Within r2SCAN, NiGa2Se4 [P1] (remark: the magnetic order is undecided) is found to have a maximum local moment m_max of 1.37 μB, a saturation magnetization of 0.00 T and an energy of the lowest non-ferromagnetic order relative to the ferromagnetic state of -1 meV per magnetic atom. Within r2SCAN, Lu6FeSb2 [P-62m] is found to have a maximum local moment m_max of 2.41 μB, a saturation magnetization of 0.05 T, a spin polarization ratio at the Fermi energy (absolute value) of 58 % and an energy of the lowest non-ferromagnetic order relative to the ferromagnetic state of 26 meV per magnetic atom.